Computed values

RbLiZrSe3 in P21/m by r²SCAN+rVV10 → calculated band gap 1.3 eV
Ni5RhIn3Sn3 in Pmm2 by DFT-r2SCAN → number of electrons in occupied 3d states per Ni atom 8.9, centre of gravity of the occupied Ni 3d states with respect to the Fermi energy -1.98 eV, number of electrons in occupied 4d states per Rh atom 8.5, centre of gravity of the occupied Rh 4d states with respect to the Fermi energy -2.91 eV, number of electrons in occupied 5s states per In atom 1.2, centre of gravity of the occupied In 5s states with respect to the Fermi energy -6.15 eV
C12H14O16Zn3 in P-1 by DFT-HSE06 → calculated band gap 6.5 eV
MoNaF4 in #14 by DFT-HSE06 → calculated band gap 4.0 eV
NbNi2BO6 in #62 by r²SCAN+U → hydrostatic pressure coefficient of the energy gap -5.2 meV/GPa, calculated volume deformation potential of the band gap aV 1.00 eV, calculated aV (lowest direct gap) 1.00 eV, volume scaling exponent of the magnetic moment 0.05, incompressibility K 193 GPa
PtYCa in #189 by DFT-r2SCAN → shortest Y–Pt distance 2.87 angstrom, shortest Ca–Pt distance 3.13 angstrom
Ca2PtCu4Ge3 in P-4m2 by DFT-r2SCAN → N(EF) 0.36 per eV per atom
Hg3TeS2 in Cc by r²SCAN+rVV10 → elastic stiffness C44 11.9 GPa, elastic stiffness C55 10.9 GPa, elastic stiffness C66 16.0 GPa, elastic stiffness C15 6.0 GPa, elastic stiffness C25 -5.6 GPa, elastic stiffness C35 -1.0 GPa
Ti5Pt6Al in Cmmm by DFT-r2SCAN → Ti-projected spin moment magnitude from a calculation with spin-orbit coupling 0.63 Bohr magnetons, net μ_spin (SOC) 0.82 μB per formula unit
InAu2Sb in #38 by DFT-r2SCAN → reflectance (λ = 450 nm) 73 %, reflectance (λ = 550 nm) 76 %, reflectance (λ = 633 nm) 80 %, reflectance (λ = 650 nm) 80 %
Au8Ta in #139 by DFT-r2SCAN → average Bader volume of Ta 14.2 Å3, average Bader volume of Au 18.2 Å3
Sr2BiAs2 in P4/mbm by r²SCAN+rVV10 → daylight transmission at 10 nm thickness 36 %, energy width ΔE of the hyperbolic window 0.19 eV, average interband ε₂ between 800 and 2500 nm 26
SiTe3 in #62 by r²SCAN+rVV10 → volume per atom 33 Å3/atom
MnKFrCl4 in #11 by r²SCAN+U+rVV10 → electron effective mass for density of states calculations 0.45 mₑ, effective conduction band density of states (300 K) 7.5e+18 cm⁻³, energy of the next same-spin conduction band above the lowest conduction band 0.24 eV, effective mass (holes) 2.1 mₑ, density of states effective mass of holes 5.0 mₑ, effective density of states for holes at room temperature 2.8e+20 cm⁻³
AlGa4Ag3La2 in #115 by DFT-r2SCAN → reflectance (λ = 450 nm) 52 %, reflectance (λ = 550 nm) 52 %, reflectance (λ = 633 nm) 58 %, reflectance (λ = 650 nm) 59 %
Au2SbS2 in #12 by DFT-HSE06 → calculated smallest direct gap 1.63 eV, bandgap calculated with spin–orbit coupling (SOC) 1.18 eV, calculated lowest direct energy gap with spin–orbit effects 1.63 eV
Ru6LaCaB4 in #47 by DFT-r2SCAN → shortest Ru–B distance 2.19 angstrom, shortest Ca–Ca distance 2.99 angstrom, shortest La–La distance 2.99 angstrom
Li2EuGeSe4 in I-42m by DFT-r2SCAN → E_form -1.3 eV per atom
Y3Zr7Ir4 in C2/m by DFT-r2SCAN → calculated band gap 0.0 eV
GaCu3 in #139 by DFT-r2SCAN → imaginary part of the interband dielectric function at 0.5 eV 11, imaginary part of the interband dielectric function at 0.75 eV 9.3, imaginary part of the interband dielectric function at 1 eV 3.2, imaginary part of the interband dielectric function at 1.25 eV 3.0, imaginary part of the interband dielectric function at 1.5 eV 4.5, imaginary part of the interband dielectric function at 2 eV 6.2
Np2O2Cl5 in #12 by r²SCAN+U → degree of spin polarization of the current 100 %
AuNb in #67 by DFT-r2SCAN → average Bader volume of Nb 16.2 Å3, average Bader volume of Au 19.1 Å3
In4MgSc3 in #139 by DFT-r2SCAN → compression modulus 67 GPa
UTh2La3N6 in #12 by DFT-r2SCAN → ρ × λ (worst axis) 37.0 ×10⁻¹⁶ Ω m²